First-principles data

We ran LAK ΔSCF on r²SCAN geometries on a Ta atom (bonded to 5 N at 2.05 to 2.18 Å; 2.2 Å from the defect's centre; in the electrode's outer plane) at an O vacancy (2.0 Å into the amorphous Al2O3 from the electrode's outer plane) in a stack of amorphous Al2O3 between TaN(001) electrodes with 4.8 more O per nm² (remark: atoms' shifts narrowly missed their lab check; one small model of the interface; the stack has a lower, rebuilt form; includes a wider rearrangement of the stack) and found that its difference of the Ta 4f binding energy from that of gaseous TaF5 (the solid's counted from the Fermi level, and the gas's from the vacuum level) is -11.25 eV and its core-level Ta 4f binding-energy shift (relative to the mean line inside the electrode without the defect) is 0.40 eV.